- Ni3Cu2 in I4/mmm, (001) surface: r²SCAN (remark: on (001), next to Cu) H2O dissociation barrier relative to the adsorbed molecule at the r2SCAN level 0.95 eV, energy barrier for dissociating gaseous H2O on the surface (r²SCAN) 0.65 eV, E_FS(H2O dissociation, adjacent fragments, r²SCAN) -0.22 eV, transition-state energy E_TS for dissociative adsorption of H2O (r²SCAN) 0.65 eV
- NaGaSi in P4/nmm, (001) surface: r²SCAN (remark: on (001), O next to Na, H to Na and Si) H2O dissociation barrier relative to the adsorbed molecule at the r2SCAN level 0.37 eV, transition-state energy E_TS for dissociative adsorption of H2O (r²SCAN) -0.16 eV
- Cu3Ir3S8 in R-3m, (0001) surface: r²SCAN (remark: on (0001), nearest to Cu and S) H2O dissociation barrier relative to the adsorbed molecule at the r2SCAN level 1.09 eV, energy barrier for dissociating gaseous H2O on the surface (r²SCAN) 0.35 eV, E_FS(H2O dissociation, adjacent fragments, r²SCAN) 0.32 eV, transition-state energy E_TS for dissociative adsorption of H2O (r²SCAN) 0.35 eV
- V36Au12C25 in C2/m, monoclinic, (001) slab: r²SCAN (remark: on the first side of (001), next to Au) H2O dissociation barrier relative to the adsorbed molecule at the r2SCAN level 1.80 eV, energy barrier for dissociating gaseous H2O on the surface (r²SCAN) 1.55 eV, E_FS(H2O dissociation, adjacent fragments, r²SCAN) 1.43 eV, transition-state energy E_TS for dissociative adsorption of H2O (r²SCAN) 1.55 eV
- Cu4Ge in I4/m, tetragonal, (121) slab: r²SCAN (remark: on (121), next to Cu) H2O dissociation barrier relative to the adsorbed molecule at the r2SCAN level 1.22 eV, energy barrier for dissociating gaseous H2O on the surface (r²SCAN) 0.89 eV, E_FS(H2O dissociation, adjacent fragments, r²SCAN) -0.42 eV, transition-state energy E_TS for dissociative adsorption of H2O (r²SCAN) 0.89 eV
- In31Bi29O in Cm, monoclinic, (001) slab: r²SCAN (remark: on the InBi14 side of (001), O next to In, H to In and O) H2O dissociation barrier relative to the adsorbed molecule at the r2SCAN level 0.22 eV, transition-state energy E_TS for dissociative adsorption of H2O (r²SCAN) -0.33 eV
- V5S8 in C2/m, (20-1) surface: r²SCAN (remark: on (20−1), O next to V, H to S) H2O dissociation barrier relative to the adsorbed molecule at the r2SCAN level 1.13 eV, energy barrier for dissociating gaseous H2O on the surface (r²SCAN) 0.40 eV, E_FS(H2O dissociation, adjacent fragments, r²SCAN) -0.04 eV, transition-state energy E_TS for dissociative adsorption of H2O (r²SCAN) 0.4 eV
- WNi5Cu3 in Pmmn, orthorhombic, (001) slab: r²SCAN (remark: on (001), next to Cu) H2O dissociation barrier relative to the adsorbed molecule at the r2SCAN level 0.81 eV, energy barrier for dissociating gaseous H2O on the surface (r²SCAN) 0.29 eV, E_FS(H2O dissociation, adjacent fragments, r²SCAN) -0.91 eV, transition-state energy E_TS for dissociative adsorption of H2O (r²SCAN) 0.29 eV
- FeNiB in C2, (001) surface: r²SCAN (remark: on the second side of (001), O next to Fe and Ni, H to B and Ni) H2O dissociation barrier relative to the adsorbed molecule at the r2SCAN level 0.70 eV, transition-state energy E_TS for dissociative adsorption of H2O (r²SCAN) -0.02 eV
- LiMgMnIn13GaAs16 in C2, monoclinic, (011) slab: r²SCAN (remark: on the MgIn3As4 side of (011), O next to In, H to As) H2O dissociation barrier relative to the adsorbed molecule at the r2SCAN level 0.96 eV, transition-state energy E_TS for dissociative adsorption of H2O (r²SCAN) -0.16 eV, E_FS(H2O dissociation, adjacent fragments, r²SCAN) -0.26 eV
- Mg4Ir7Ge6 in Im-3m, (111) surface: r²SCAN (remark: on (111), nearest to Ir and Mg) H2O dissociation barrier relative to the adsorbed molecule at the r2SCAN level 0.58 eV, transition-state energy E_TS for dissociative adsorption of H2O (r²SCAN) -0.22 eV
- Fe2Co4Pt9Al in P4/mmm, tetragonal, (114) slab: r²SCAN (remark: on (114), O next to Al, H to Pt) H2O dissociation barrier relative to the adsorbed molecule at the r2SCAN level 0.53 eV, transition-state energy E_TS for dissociative adsorption of H2O (r²SCAN) -0.15 eV, E_FS(H2O dissociation, adjacent fragments, r²SCAN) -0.81 eV